PBEsol on HSE06 geometries run on 4H-silicon carbide (P63mc, #186), complex of a Be substitutional on Si and a P substitutional on C, 4H polytype, charge 0, spin 1/2, on the hexagonal site of Si and the quasi-cubic site of C, about C1 symmetry, nucleus: Si with 4 C at 1.86 to 1.90 Å, 4.56 Å from the atom with the most spin (remark: the isotropic part lacks core polarization) finished: ²⁹Si a_iso = -10.2 MHz, b(²⁹Si) (A∥ = a + 2b) = -2.60 MHz
PBEsol on HSE06 geometries run on c-silicon, complex of substitutional As and substitutional S, charge 0, spin 1/2, about Cs symmetry, nucleus: Si with 4 Si at 2.35 to 2.36 Å, 3.84 Å from the atom with the most spin, mean of 2 alike (remark: the cell is far too small for this state; the isotropic part lacks core polarization) finished: ²⁹Si a_iso = -16.7 MHz, b(²⁹Si) (A∥ = a + 2b) = -0.51 MHz
r2SCAN on HSE06 geometries run on β-Si3N4 (P63/m), Hf on Si's site next to O on N's site, charge 0, spin 1/2, on the N site with 3 Si at a mean 1.73 Å, about Cs symmetry, nucleus: Si with 1 O at 1.70 Å and 3 N at 1.70 to 1.71 Å, 3.29 Å from the atom with the most spin (remark: this charge is never the stable one; the isotropic part lacks core polarization) finished: ²⁹Si a_iso = -9.97 MHz, b(²⁹Si) (A∥ = a + 2b) = -0.89 MHz
r2SCAN on HSE06 geometries run on hafnium silicate (HfSiO4) (I41/amd, #141), Ti substitutional on Hf, charge +1, spin 1/2, about C1 symmetry, nucleus: Si with 4 O at 1.61 to 1.67 Å, 1.67 Å from the atom with the most spin (remark: the isotropic part lacks core polarization) finished: ²⁹Si a_iso = 23.3 MHz, b(²⁹Si) (A∥ = a + 2b) = -0.59 MHz
DD-PBE0 on HSE06 geometries run on sinoite (disilicon dinitride oxide), Sc substitutional on Si, charge 0, spin 1/2, about C1 symmetry, nucleus: Si with 1 O at 1.62 Å and 3 N at 1.71 to 1.75 Å, 1.75 Å from the atom with the most spin (remark: the isotropic part lacks core polarization) finished: ²⁹Si a_iso = 28.4 MHz, b(²⁹Si) (A∥ = a + 2b) = 0.17 MHz
hybrid DFT (HSE06) run on alpha-quartz SiO2 (P3221), B on Si's site next to Hf on Si's site, charge 0, spin 1/2, about C1 symmetry, nucleus: Si with 4 O at 1.61 to 1.63 Å, 3.89 Å from the atom with the most spin (remark: the isotropic part lacks core polarization) finished: ²⁹Si a_iso = 1.41 MHz, b(²⁹Si) (A∥ = a + 2b) = -0.16 MHz
r2SCAN on HSE06 geometries run on alpha-Al2O3 (R-3c), N on O's site next to Si on Al's site, charge +1, spin 1/2, about C1 symmetry, nucleus: Si with 5 O at 1.77 to 1.91 Å and 1 N at 1.80 Å, part of the defect, 1.8 Å from the atom with the most spin (remark: the isotropic part lacks core polarization) finished: ²⁹Si a_iso = 34.9 MHz, b(²⁹Si) (A∥ = a + 2b) = -0.15 MHz
hybrid DFT (HSE06) run on monoclinic zirconium dioxide (P21/c, #14), complex of a Ga substitutional on Zr and a Si substitutional on Zr, charge 0, spin 1/2, about C1 symmetry, nucleus: Si with 4 O at 1.64 to 1.66 Å, part of the defect, 2.88 Å from the atom with the most spin (remark: a lower, rearranged state exists; the isotropic part lacks core polarization) finished: ²⁹Si a_iso = 18.5 MHz, b(²⁹Si) (A∥ = a + 2b) = -0.62 MHz
DD-PBE0 on HSE06 geometries run on ferroelectric orthorhombic hafnia, complex of a Si substitutional on Hf and interstitial O, charge -1, spin 1/2, about C1 symmetry, nucleus: Si with 6 O at 1.75 to 2.00 Å, part of the defect, 1.76 Å from the atom with the most spin (remark: this charge is never the stable one; the electron may be partly the host's own; the isotropic part lacks core polarization) finished: ²⁹Si a_iso = 17.9 MHz, b(²⁹Si) (A∥ = a + 2b) = -0.90 MHz
hybrid DFT (HSE06) run on zinc-blende SiGe, vanadium interstitial, an ordered alloy, charge 0, spin 1/2, about C3v symmetry, nucleus: Si with 4 Ge at 2.39 to 2.48 Å and 1 V at 2.43 Å, 2.43 Å from the atom with the most spin, mean of 3 alike (remark: the ground state is unsure; the isotropic part lacks core polarization) finished: ²⁹Si a_iso = 76.0 MHz, b(²⁹Si) (A∥ = a + 2b) = 1.74 MHz